Crystal  Case  Functional  Remark  Result
thermal ALD of Cu on Cu(111) from Cu(hfac)(vtms), then Zn(C2H5)2  doses: 10 Pa for 2 s then 100 Pa for 10 s, with 5 s purges, hfac: hexafluoroacetylacetonate, vtms: vinyltrimethylsilane, SiC5H12  a mean-field microkinetic model on r²SCAN+rVV10//rev-vdW-DF2 (worse than guessing on published processes)  this model missed its lab check; a ligand's loss in the gas isn't simulated, so a lack of growth or a window may be false; the model has no sink for the precursor's carbon, so any that stays limits growth; the cycles deposit an excess of the co-reactant's metal, off the film's composition, with solid C favoured; the co-reactant alone keeps depositing its own metal; the outcome rests on a by-product's vapour pressure, which is very unsure  net Cu growth per cycle at 200 °C 4.8 atoms/nm²; net Cu growth per cycle at 300 °C 4.2 atoms/nm²; net Cu growth per cycle at 400 °C 4.0 atoms/nm²
thermal ALD of CuAl2 on Al-terminated θ-CuAl2(001) from [Cu(Me-amd)]2, then Al(CH3)3, then H2  doses: 10 Pa for 2 s then 100 Pa for 10 s then 100 Pa for 10 s, with 5 s purges, Me-amd: N,N'-dimethylacetamidinate  a mean-field microkinetic model on rev-vdW-DF2 (worse than guessing on published processes)  this model missed its lab check; growth from the precursor alone may be false; the precursor already loosens a ligand as it lands; the model has no sink for the precursor's carbon, so any that stays limits growth; saturation is unsure, as dense layers rebuild the surface; the cycles deposit an excess of the co-reactant's metal, with solid AlN favoured; not yet steady  net Cu growth per cycle at 400 °C 0.14 atoms/nm²